lithium tellurate (Li2TeO4) (No. 14) by the learned potential PET-MAD, at its own relaxed structure and not DFT's -> machine-learned force field energy above the hull of competing phases at MLFF-optimised geometries 23 meV/atom